Within PBE0, Ba_Sr in tetragonal SrGeP2 (I-42d) (1 in 8) is found to have a computed widest DOS gap near the Fermi level EF of 2.000 eV and a computed HOMO-LUMO energy gap ΔEHL of 2.000 eV.
monoclinic TaNbO5 (Cm) was studied in HSE06, where its avg. distance from Ta to its 5 NNs equals 1.926 Å and its avg. distance from Nb to its 5 NNs equals 1.919 Å.
The (11-20) surface of Ti4AlGeN2 (P-6m2) (4.5 Å film) was studied in HISS (remark: doubtful: it includes the strain energy of another functional's geometry), where its surface energy γ equals 2.2 J m⁻².
Neutral V_N (site 5 of 6) in monoclinic K2CdN12 (C2/m) (45-atom cell) was studied in PBEsol, where its average displacement of first-nearest-neighbor atoms away from the defect site equals -0.608 Å and its largest displacement of a host atom equals 0.990 Å.
Neutral Ru_Al (next to 6 Al, 4 Cu and 4 Ru) in tetragonal Ru2Co2CuAl5 (P4/mmm) (40-atom cell) was studied in HSE06, where its density of states within about 0.4 eV of the Fermi energy equals 0.252 states/eV per atom.
A neutral Sc vacancy (14-fold site) in YSc4Ir5 (P4/mmm) (40-atom cell, from the pure elements) was studied in HSE06 (remark: doubtful: it includes the strain energy of another functional's geometry), where its E_form equals 4.5 eV.
The (1 1 0) surface of tetragonal ordered Sr1.5Ca0.5Zn (P4mm) (5.4 Å film) was studied in r2SCAN, where its surface energy γ equals 0.5 J m⁻².
Within TASK, triclinic ordered In0.5Ga0.5AlBP3 (P1) is found to have a directional harmonic mean hole mass ⟨1/mh*⟩⁻¹ of 0.299 m₀.
The (0 1 0) surface of orthorhombic TaRhGe (Pnma) (7.7 Å film) was studied in WC, where its vacuum work function equals 4.5 eV.
Within SevenNet-0 (machine-learned potential), neutral Au_Ga in hexagonal Mg3Pd2AuGa3 (P-62m) (27-atom cell, from the pure elements) is found to have an E_form of -0.1 eV.
Neutral V_S (site 1 of 3) in orthorhombic Zn6S5Se (C222) (24-atom cell) was studied in HSE06, where its computed widest DOS gap near the Fermi level EF equals 2.349 eV and its computed HOMO-LUMO energy gap ΔEHL equals 2.349 eV.
cubic ordered Mn3Ge0.5Sn0.25Si0.25 (Fm-3) was studied in SevenNet-0 (machine-learned potential), where its transverse wave speed cT in a polycrystalline solid equals 2.386 km/s and its Debye temperature from elastic wave velocities equals 350.5 K.
Within LDA, InAsP2Se6 (P21) (remark: doubtful: it includes the strain energy of another functional's geometry) is found to have a ΔHf of 0.0 eV per atom.
Within r2SCAN, N_C (site 2 of 6) in orthorhombic Hf3Ta2NbC6 (Pmm2) (8.33% N) is found to have a cell length a of 3.206 Å, a b-axis length of 4.557 Å, a lattice parameter c of 9.619 Å, an average bond length at the dopant site (6 nearest neighbors) of 2.311 Å and a change in average atomic volume of -0.303 %.
Ni substituting for Fe in Heusler FeCo2Ge (Fm-3m) (25% Ni) was studied in r2SCAN, where its density of states within about 0.4 eV of the Fermi energy equals 0.439 states/eV per atom, its spin polarisation near the Fermi level equals -28.89 %, its net spin magnetisation per cell equals 21.64 μ_B and its largest atomic spin magnetic moment equals 3.129 μ_B.
A neutral In-on-Sn antisite in AgInSn (P2/m) (24-atom cell, from the pure elements) was studied in r2SCAN, where its E_form equals -0.3 eV.